{"compound": "diamond cubic Si", "system": "tin–carbon defect pair (Sn_Si–C_Si), charge 0, atom: Sn with 1 C at 2.28 Å and 3 Si at 2.57 Å, part of the defect", "method": "r2SCAN ΔSCF", "remark": "such values missed their lab check, which had only other elements; one k-point can split like atoms by about 0.3 eV", "ΔE_B(Sn 3d) relative to Sn_Si (q = 0) [eV]": 0.41, "initial-state component of the Sn 3d XPS chemical shift, referenced to tin substituting for silicon in the 0 charge state [eV]": 0.34, "final-state screening term in ΔE_B(Sn 3d) relative to Sn_Si(q = 0) [eV]": 0.07}
{"compound": "InGaZnO4", "space_group": "P2/m", "system": "tin–aluminum defect pair (Sn_Ga–Al_Ga), Ga and Zn ordered in rows, charge +1, atom: Sn with 5 O at 1.98 to 2.12 Å, part of the defect", "method": "PBEsol ΔSCF on r2SCAN geometries", "remark": "such values missed their lab check, which had only other elements", "ΔE_B(Sn 3d) relative to Sn_Ga (q = +1) [eV]": 0.02}
{"compound": "monoclinic Ga2O3", "system": "oxygen–tin defect pair (O_i–Sn_Ga), charge -1, on the O site with 3 Ga at 1.84 to 1.94 Å and the Ga site with 6 O at 1.94 to 2.07 Å, atom: Sn with 7 O at 2.06 to 2.21 Å, part of the defect", "method": "HSE06 ΔSCF on r2SCAN geometries", "remark": "such values missed their lab check, which had only other elements", "ΔE_B(Sn 3d) relative to Sn_Ga (q = +1) [eV]": -0.95}
{"compound": "rutile SnO2", "space_group": "P42/mnm", "system": "F on O's site next to a vacancy of O, charge +1, atom: Sn with 4 O at 2.04 to 2.11 Å and 1 F at 2.27 Å, 1.9 Å from the defect", "method": "r2SCAN ΔSCF", "remark": "such values missed their lab check, which had only other elements", "ΔBE(Sn 3d) vs. defect-free bulk [eV]": 0.09, "initial-state Sn 3d binding-energy shift with respect to the pristine crystal [eV]": 0.72, "screening contribution to the Sn 3d binding-energy shift with respect to the pristine crystal [eV]": -0.63}
{"compound": "m-HfO2", "system": "tin–aluminum defect pair (Sn_Hf–Al_Hf), charge -1, atom: Sn with 7 O at 2.04 to 2.60 Å, part of the defect", "method": "PBEsol ΔSCF on r2SCAN geometries", "remark": "such values missed their lab check, which had only other elements", "ΔE_B(Sn 3d) relative to Sn_Hf (q = 0) [eV]": -0.11}
{"compound": "wurtzite GaN", "system": "vacancy–tin defect pair (V_Ga–Sn_Ga), charge -2, atom: Sn with 4 N at 1.96 to 2.13 Å, part of the defect", "method": "r2SCAN ΔSCF", "remark": "such values missed their lab check, which had only other elements", "ΔE_B(Sn 3d) relative to Sn_Ga (q = +1) [eV]": -1.41, "initial-state component of the Sn 3d XPS chemical shift, referenced to tin substituting for gallium in the +1 charge state [eV]": -1.41, "final-state screening term in ΔE_B(Sn 3d) relative to Sn_Ga(q = +1) [eV]": 0.00}
{"compound": "C", "space_group": "Fd-3m", "system": "vacancy–tin defect pair (V_C–Sn_C), charge -2, atom: Sn with 14 C at 2.08 to 2.70 Å, part of the defect", "method": "HSE06 ΔSCF on r2SCAN geometries", "remark": "such values missed their lab check, which had only other elements", "ΔE_B(Sn 3d) relative to Sn_C (q = 0) [eV]": -2.64}
{"compound": "alpha-quartz SiO2", "space_group": "P3221", "system": "tin–sulfur defect pair (Sn_Si–S_O), charge 0, atom: Sn with 3 O at 1.92 to 1.94 Å and 1 S at 2.31 Å, part of the defect", "method": "HSE06 ΔSCF on r2SCAN geometries", "remark": "such values missed their lab check, which had only other elements", "ΔE_B(Sn 3d) relative to Sn_Si (q = 0) [eV]": -0.34}
{"compound": "zincite (ZnO)", "system": "hydrogen–tin defect pair (H_i–Sn_Zn), charge +1, atom: Sn with 3 O at 2.09 to 2.10 Å, part of the defect", "method": "HSE06 ΔSCF on r2SCAN geometries", "remark": "such values missed their lab check, which had only other elements", "ΔE_B(Sn 3d) relative to Sn_Zn (q = +2) [eV]": -1.93}
{"compound": "amorphous Al2O3 on the (001) surface of SnO", "system": "Sn atom (bonded to 4 O at 2.17 to 2.25 Å; 6.5 Å into the SnO from the interface) in a stack", "method": "HSE06 ΔSCF on HSE06+D3(BJ) geometries", "remark": "atoms' shifts narrowly missed their lab check; one small model of the interface", "Sn 3d core-level shift with respect to the mean binding energy in the SnO interior [eV]": -0.02}
{"compound": "zinc-blende SiGe", "system": "fluorine–tin defect pair (F_i–Sn_Ge), an ordered alloy, charge +1, atom: Sn with 1 F at 2.13 Å and 3 Si at 2.50 to 2.52 Å, part of the defect", "method": "HSE06 ΔSCF on r2SCAN geometries", "remark": "such values missed their lab check, which had only other elements; the reference defect: metastable, as the same atoms form a lower defect; one k-point can split like atoms by about 0.3 eV", "ΔE_B(Sn 3d) relative to Sn_Ge (q = 0) [eV]": 1.09}
{"compound": "α-SnO", "system": "vacancy–vacancy defect pair (V_Sn–V_O), charge 0, atom: Sn with 4 O at 2.09 to 2.32 Å, 3.8 Å from the defect", "method": "PBEsol ΔSCF on r2SCAN geometries", "remark": "such values missed their lab check, which had only other elements", "ΔBE(Sn 3d) vs. defect-free bulk [eV]": -0.21}